{"formula": "TiN(111) with a full O overlayer on the next-layer N sites, a third of it H-terminated, carrying O-MoOF₃* from MoOF₄ + O-H* → O-MoOF₃* + HF", "case": "reaction MoOF3* + H2 → MoHOF2* + HF, 0.93 nm² periodic slab model", "xc": "r2SCAN+rVV10", "remark": "not checked against measurements; the reference surface relaxed to a lower form", "transition-state energy (relative to the separated reactants) [eV]": 1.14, "reaction energy (from the separated reactants to the adsorbed products) [eV]": 0.85, "reaction energy (from the separated reactants to the separated products) [eV]": 1.16, "desorption energy of the gaseous product [eV]": 0.31}
{"formula": "amorphous HfO2 with 6.7 OH per nm², carrying the product of Ru(dmbd)(CO)3 → Ru(dmbd)(CO)2* + CO", "case": "H2 adsorbed, 1.19 nm² cell", "xc": "r2SCAN+rVV10", "remark": "one patch of a glass that a learned potential made; the precursor's own reaction is doubtful", "change in the cell's dipole moment on adsorption (positive if its positive end points outward) [e Å]": 0.02, "zero-point correction to the adsorption energy [eV]": 0.08, "harmonic entropy of adsorption (250 °C, 1 bar) [J/(mol K)]": -88}
{"formula": "clean Cu(100)", "case": "reaction [C4H9S]* + HfCl4 → Cl* + [C4H9S]HfCl3 at a full inhibitor layer of butanethiol (bound by BuSH → C4H9S* + ½ H2; 5.9 per nm²), less one molecule per cell,, 1.01 nm² periodic slab model", "xc": "optB88-vdW//r2SCAN+rVV10", "remark": "not checked against measurements; the reference layer relaxed to a lower form", "reaction energy (from the separated reactants to the adsorbed products) [eV]": -0.37, "reaction energy (from the separated reactants to the separated products) [eV]": 0.64}
{"formula": "W(110), with half a layer of O in threefold hollows (2×1)", "case": "RuO4 adsorbed, 1.13 nm² cell", "xc": "transition-state theory on r2SCAN+rVV10", "remark": "not checked against measurements; a bond of the adsorbed molecule is much longer than in the gas; includes a rearrangement of the surface", "Arrhenius activation energy of molecular desorption (250 °C) [eV]": 7.33, "log10 of the prefactor of molecular desorption in s⁻¹ (250 °C)": 17.5, "log10 of the rate constant of molecular desorption in s⁻¹ (150 °C)": -69.8, "log10 of the rate constant of molecular desorption in s⁻¹ (250 °C)": -53.1, "log10 of the rate constant of molecular desorption in s⁻¹ (350 °C)": -41.8, "log10 of the rate constant of molecular desorption in s⁻¹ (450 °C)": -33.6}
{"formula": "OH-terminated amorphous SiO₂ (4.1 OH nm⁻²)", "case": "reaction O-H* + CCTBA → O-Co2(CO)6(C6H10·H)* (CCTBA = dicobalt hexacarbonyl tert-butylacetylene) at a full inhibitor layer of (dimethylamino)trimethylsilane (bound by SiMe3(NMe2) + H* → SiC3H9* + C2H7N; 2.8 per nm²), less one molecule per cell,, lateral cell area 1.45 nm², under 10 Pa of gas", "xc": "transition-state theory on optB88-vdW//r2SCAN+rVV10", "remark": "not checked against measurements; no saddle was found; one patch of a glass that a learned potential made; the product can fall back, so it assumes a further step that takes 1 s; the products lie above the transition state; the slab has a lower form; with estimated vibrations", "log10 of the net rate per site in s⁻¹, ignoring competing reactions (150 °C)": -25.3, "log10 of the net rate per site in s⁻¹, ignoring competing reactions (250 °C)": -23.6, "log10 of the net rate per site in s⁻¹, ignoring competing reactions (350 °C)": -22.4}
{"formula": "clean Ru(101̄0)", "case": "reaction [C6H6N]* + MoCl5 → Cl* + [C6H6N]MoCl4* at a full inhibitor layer of aniline (bound by aniline → C6H6N* + ½ H2; 3.3 per nm²), lateral cell area 0.92 nm², under 10 Pa of gas", "xc": "transition-state theory on r2SCAN+rVV10", "remark": "not checked against measurements; each molecule is taken to wait as the bound ion; its electronic state is in doubt; r2SCAN+rVV10's magnetism here may be an artefact; with estimated vibrations", "log10 of the reverse rate constant in s⁻¹ (400 °C)": 9.7}
{"formula": "amorphous Si₃N₄ surface with 4.3 NH₂ nm⁻² and 4.3 NH nm⁻²", "case": "reaction CCTBA → Co2(CO)5(C6H10)* + CO (CCTBA = dicobalt hexacarbonyl tert-butylacetylene), 1.16 nm² periodic slab model", "xc": "HSE06-D3(BJ)//r2SCAN+rVV10", "remark": "r2SCAN+rVV10 missed its lab check on barriers; a lower, reacted state exists; its edge-sharing tetrahedra may be unusually reactive; its electronic state is in doubt; one patch of a glass that a learned potential made; the adsorbed and transition states count from slightly different forms of the surface; the reference surface relaxed to a lower form; the slab has a lower form", "activation barrier (from the adsorbed state) [eV]": 1.34}
{"formula": "amorphous RuO₂ film on Ru(0001) bearing 3.8 OH/nm² (model of the native oxide on Ru)", "case": "reaction Ru(tmm)(CO)3 → Ru(tmm)(CO)2* + CO (Ru(tmm)(CO)3 = tricarbonyl(trimethylenemethane)ruthenium), lateral cell area 1.57 nm², under 10 Pa of gas", "xc": "transition-state theory on r2SCAN+rVV10", "remark": "this method missed its lab check on sticking probabilities; includes a change of the surface's moments; one patch of a glass that a learned potential made; other bonds change too; the adsorbed molecule has a nearly broken bond", "log10 of the prefactor of the reaction from the adsorbed state in s⁻¹ (250 °C)": 14.9, "log10 of the rate constant of the reaction from the adsorbed state in s⁻¹ (250 °C)": 0.8}